DFT results

compound & symmetry & case & functional & remark & result \\
\hline
ordered Li$_2$Sn$_{0.5}$Si$_{0.5}$S$_3$ & P1, no. 1 & - & DFT-r2SCAN & - & volume 20.7 Å^3/atom \\
Zr4AlN3 & P63/mmc & - & HSE12s & - & density of states within about 0.4 eV of the Fermi energy 0.220 states/eV per atom \\
AgZnGaSe$_3$ & P1, no. 1 & - & DFT-r2SCAN & - & Hill shear modulus 21.77 GPa; Hill Young's modulus E$_H$ 58.23 GPa; VRH Poisson's ratio 0.338; longitudinal wave speed c$_L$ in a polycrystal 4.020 km/s; isotropic aggregate V$_S$ 1.990 km/s; Debye characteristic temperature from elastic data 230.0 K \\
Ca$_2$WSeO$_8$ & P2/c, no. 13 & - & DFT-r2SCAN & - & calculated VBM–CBM gap 4.39 eV \\
Nb$_3$Ir$_4$Zn(110) surface & P4/mmm, no. 123 & 6.1 Å slab & DFT-r2SCAN & - & surface energy σ 2.64 J/m² \\
NbPd2 & - & (010) film, about 10 Å thick & mBEEF & - & WF 4.37 eV \\
La$_3$SnSb$_2$ & Immm, no. 71 & - & r2SCAN+SOC & - & density of states within about 0.2 eV of the Fermi energy 0.546 states/eV per atom \\
Ti$_2$Rh & Cmcm, no. 63 & - & DFT-r2SCAN & - & volume 15.2 Å^3/atom \\
CoPdNi & P3m1, no. 156 & Au$_{\mathrm{Pd}}$ defect (site 1 of 4), 25% Au doping & DFT (LDA) & doubtful & net spin magnetization integrated over the cell 10.15 Bohr magnetons \\
Sc$_3$ZnAl$_3$Ge$_2$ & P$\bar{6}$2m, no. 189 & - & DFT-PBEsol & - & C$_{33}$ 166.4 GPa; C$_{44}$ 70.90 GPa; VRH Poisson's ratio 0.240; longitudinal wave speed c$_L$ in a polycrystal 6.202 km/s; isotropic aggregate V$_S$ 3.628 km/s; Debye characteristic temperature from elastic data 463.5 K \\
Sc$_3$CoAu$_2$ & P4/mmm, no. 123 & Zn$_{\mathrm{Au}}$ defect, 12.5% Zn doping & N12 & - & density of states within about 0.4 eV of the Fermi energy 0.821 states/eV per atom; spin polarisation near the Fermi level -0.25 %; largest on-site spin moment 0.110 Bohr magnetons \\
TiAgIn(11$\bar{2}$0) surface & P6$_3$/mmc, no. 194 & 4.6 Å slab & HSE12s & - & WF 4.33 eV \\